Calculated properties

Crystal & Case & Method & Mean Mg-O bond length [Å] & Mean Mg-C bond length [Å] & Shortest intermolecular H-H contact [Å] & Shortest intermolecular Si-H contact [Å] & Shortest intermolecular C-H contact [Å] \\
\hline
solid Mg(C7H19Si2)2(C4H10O) (C7H19Si2 has SMILES C[Si](C)(C)[CH-][Si](C)(C)C, C4H10O has SMILES CCOCC) & molecular crystal, space group C2221, 2 formula units per primitive cell & rev-vdW-DF2 & 2.054 & 2.147 & 2.21 & 3.34 & 3.00 \\